DFT results

At the r²SCAN with spin–orbit coupling level, electrons in Cd(C4H3N2Cl)2(SCN)2 (P-1) shows a thermoelectric power (TEP) at 600 K with doping of 1e+18 per cubic centimetre of -714 uV/K, a thermoelectric power (TEP) at 600 K with doping of 1e+19 per cubic centimetre of -515 uV/K, a thermoelectric power (TEP) at 600 K with doping of 1e+20 per cubic centimetre of -318 uV/K and a thermoelectric power (TEP) at 600 K with doping of 1e+21 per cubic centimetre of -129 uV/K.
According to r²SCAN with spin–orbit coupling, holes in S₃SbTl₃ (R3m) (remark: The undoped crystal's own electrons and holes change the coefficient by 10 μV/K or more up to 10¹⁸ per cm³ at 900 K, and the second set's often at heavier doping and lower temperature too. Those values hang on the gap, and on giving electrons and holes the same relaxation time. r2SCAN usually makes a gap too narrow. HSE06 gives these bands a gap of 1.58 eV) has a thermoelectric power (TEP) at 600 K with doping of 1e+18 per cubic centimetre of 677 uV/K, a thermoelectric power (TEP) at 600 K with doping of 1e+19 per cubic centimetre of 480 uV/K, a thermoelectric power (TEP) at 600 K with doping of 1e+20 per cubic centimetre of 291 uV/K and a thermoelectric power (TEP) at 600 K with doping of 1e+21 per cubic centimetre of 145 uV/K.
According to HSE06 with spin–orbit coupling, holes in Sr4Hf3ZrO12 (P-1) has a thermoelectric power (TEP) at 600 K with doping of 1e+18 per cubic centimetre of 863 uV/K, a thermoelectric power (TEP) at 600 K with doping of 1e+19 per cubic centimetre of 665 uV/K, a thermoelectric power (TEP) at 600 K with doping of 1e+20 per cubic centimetre of 467 uV/K and a thermoelectric power (TEP) at 600 K with doping of 1e+21 per cubic centimetre of 269 uV/K.
At the r²SCAN with spin–orbit coupling level, holes in Al₂As₂Cs₂O₉ (P1̄) (remark: The holes are so heavy that they may hop rather than move in bands, which the calculation assumes) shows a thermoelectric power (TEP) at 600 K with doping of 1e+18 per cubic centimetre of 838 uV/K, a thermoelectric power (TEP) at 600 K with doping of 1e+19 per cubic centimetre of 639 uV/K, a thermoelectric power (TEP) at 600 K with doping of 1e+20 per cubic centimetre of 441 uV/K and a thermoelectric power (TEP) at 600 K with doping of 1e+21 per cubic centimetre of 243 uV/K.
At the HSE06 with spin–orbit coupling level, negative charge carriers (e⁻) in defect chalcopyrite cadmium gallium selenide shows a thermoelectric power (TEP) at 600 K with doping of 1e+18 per cubic centimetre of -361 uV/K, a thermoelectric power (TEP) at 600 K with doping of 1e+19 per cubic centimetre of -176 uV/K and a thermoelectric power (TEP) at 600 K with doping of 1e+20 per cubic centimetre of -55 uV/K.
At the r²SCAN with spin–orbit coupling level, negative charge carriers (e⁻) in potassium hexafluoroarsenate (KAsF₆) (R3̄) shows a thermoelectric power (TEP) at 600 K with doping of 1e+18 per cubic centimetre of -571 uV/K, a thermoelectric power (TEP) at 600 K with doping of 1e+19 per cubic centimetre of -374 uV/K, a thermoelectric power (TEP) at 600 K with doping of 1e+20 per cubic centimetre of -187 uV/K and a thermoelectric power (TEP) at 600 K with doping of 1e+21 per cubic centimetre of -56 uV/K.
At the r²SCAN with spin–orbit coupling level, negative charge carriers (e⁻) in Hf₂Pd₄Sb₄Zr (I4̄2m) (remark: The undoped crystal's own electrons and holes change the coefficient by 10 μV/K or more up to 10¹⁹ per cm³ at 900 K, and the second set's often at heavier doping and lower temperature too. Those values hang on the gap, and on giving electrons and holes the same relaxation time. HSE06 gives these bands a gap of 0.93 eV) shows a thermoelectric power (TEP) at 600 K with doping of 1e+18 per cubic centimetre of -679 uV/K, a thermoelectric power (TEP) at 600 K with doping of 1e+19 per cubic centimetre of -489 uV/K, a thermoelectric power (TEP) at 600 K with doping of 1e+20 per cubic centimetre of -296 uV/K and a thermoelectric power (TEP) at 600 K with doping of 1e+21 per cubic centimetre of -127 uV/K.
At the HSE06 with spin–orbit coupling level, holes in La3SbN2 (Pmmn) shows a thermoelectric power (TEP) at 600 K with doping of 1e+18 per cubic centimetre of 90 uV/K, a thermoelectric power (TEP) at 600 K with doping of 1e+19 per cubic centimetre of 279 uV/K and a thermoelectric power (TEP) at 600 K with doping of 1e+20 per cubic centimetre of 134 uV/K.
According to r²SCAN with spin–orbit coupling, holes in Bi₁₀O₂₄Se₃ (C2) (remark: The holes are so heavy that they may hop rather than move in bands, which the calculation assumes) has a thermoelectric power (TEP) at 600 K with doping of 1e+18 per cubic centimetre of 767 uV/K, a thermoelectric power (TEP) at 600 K with doping of 1e+19 per cubic centimetre of 569 uV/K, a thermoelectric power (TEP) at 600 K with doping of 1e+20 per cubic centimetre of 370 uV/K and a thermoelectric power (TEP) at 600 K with doping of 1e+21 per cubic centimetre of 173 uV/K.
At the HSE06 with spin–orbit coupling level, negative charge carriers (e⁻) in AlMg₂N₄Ta (Pmn2₁) shows a thermoelectric power (TEP) at 600 K with doping of 1e+18 per cubic centimetre of -604 uV/K, a thermoelectric power (TEP) at 600 K with doping of 1e+19 per cubic centimetre of -407 uV/K, a thermoelectric power (TEP) at 600 K with doping of 1e+20 per cubic centimetre of -225 uV/K and a thermoelectric power (TEP) at 600 K with doping of 1e+21 per cubic centimetre of -94 uV/K.
At the r²SCAN with spin–orbit coupling level, holes in CaCuScSe₃ (P2₁/m) (remark: The undoped crystal's own electrons and holes change the coefficient by 10 μV/K or more up to 10¹⁸ per cm³ at 600 K and up to 10¹⁹ at 900 K, and the second set's often at heavier doping and lower temperature too. Those values, of which some even have their sign reversed, hang on the gap, and on giving electrons and holes the same relaxation time. r2SCAN usually makes a gap too narrow. HSE06 gives these bands a gap of 1.21 eV) shows a thermoelectric power (TEP) at 600 K with doping of 1e+18 per cubic centimetre of 352 uV/K, a thermoelectric power (TEP) at 600 K with doping of 1e+19 per cubic centimetre of 438 uV/K, a thermoelectric power (TEP) at 600 K with doping of 1e+20 per cubic centimetre of 246 uV/K and a thermoelectric power (TEP) at 600 K with doping of 1e+21 per cubic centimetre of 52 uV/K.
According to r²SCAN with spin–orbit coupling, holes in AgK₂P (Cmcm) (remark: The undoped crystal's own electrons and holes change the coefficient by 10 μV/K or more up to 10¹⁸ per cm³ at 900 K, and the second set's often at heavier doping and lower temperature too. Those values hang on the gap, and on giving electrons and holes the same relaxation time. r2SCAN usually makes a gap too narrow. HSE06 gives these bands a gap of 1.83 eV) has a thermoelectric power (TEP) at 600 K with doping of 1e+18 per cubic centimetre of 777 uV/K, a thermoelectric power (TEP) at 600 K with doping of 1e+19 per cubic centimetre of 579 uV/K, a thermoelectric power (TEP) at 600 K with doping of 1e+20 per cubic centimetre of 382 uV/K and a thermoelectric power (TEP) at 600 K with doping of 1e+21 per cubic centimetre of 191 uV/K.
At the r²SCAN with spin–orbit coupling level, negative charge carriers (e⁻) in Ag₂F₆Hf (P6̄2m) shows a thermoelectric power (TEP) at 600 K with doping of 1e+18 per cubic centimetre of -507 uV/K, a thermoelectric power (TEP) at 600 K with doping of 1e+19 per cubic centimetre of -312 uV/K and a thermoelectric power (TEP) at 600 K with doping of 1e+20 per cubic centimetre of -134 uV/K.
At the r²SCAN with spin–orbit coupling level, holes in AgAsSr (P6₃/mmc) (remark: The undoped crystal's own electrons and holes change the coefficient by 10 μV/K or more up to 10¹⁸ per cm³ at 300 K, up to 10¹⁹ at 600 K and up to 10¹⁹ at 900 K, and the second set's often at heavier doping and lower temperature too. Those values, of which some even have their sign reversed, hang on the gap, and on giving electrons and holes the same relaxation time. r2SCAN usually makes a gap too narrow. HSE06 gives these bands a gap of 0.32 eV) shows a thermoelectric power (TEP) at 600 K with doping of 1e+18 per cubic centimetre of -14 uV/K, a thermoelectric power (TEP) at 600 K with doping of 1e+19 per cubic centimetre of 211 uV/K and a thermoelectric power (TEP) at 600 K with doping of 1e+20 per cubic centimetre of 106 uV/K.
According to HSE06 with spin–orbit coupling, holes in FeNb₂PdSn₂ (I4̄2d) has a thermoelectric power (TEP) at 600 K with doping of 1e+18 per cubic centimetre of 701 uV/K, a thermoelectric power (TEP) at 600 K with doping of 1e+19 per cubic centimetre of 521 uV/K, a thermoelectric power (TEP) at 600 K with doping of 1e+20 per cubic centimetre of 324 uV/K and a thermoelectric power (TEP) at 600 K with doping of 1e+21 per cubic centimetre of 139 uV/K.
At the HSE06 with spin–orbit coupling level, holes in CO₈Rb₃V (Cm) (remark: The holes are so heavy that they may hop rather than move in bands, which the calculation assumes) shows a thermoelectric power (TEP) at 600 K with doping of 1e+18 per cubic centimetre of 790 uV/K, a thermoelectric power (TEP) at 600 K with doping of 1e+19 per cubic centimetre of 592 uV/K, a thermoelectric power (TEP) at 600 K with doping of 1e+20 per cubic centimetre of 392 uV/K and a thermoelectric power (TEP) at 600 K with doping of 1e+21 per cubic centimetre of 186 uV/K.